- cubic Sr2ZrTiO6 [Fm-3m]: GGA-PBE (remark: doubtful: it includes the strain energy of another functional's geometry) energy of mixing from SrTiO3 and SrZrO3 in the Pm-3m structure 1.657 meV/atom
- cubic Sr4Zr3TiO12 [Im-3m]: rigid-ion Morse (force field) (remark: doubtful: the cell and its end members may not have kept one structure) energy of mixing from SrTiO3 and SrZrO3 in the Pm-3m structure 9.324 meV/atom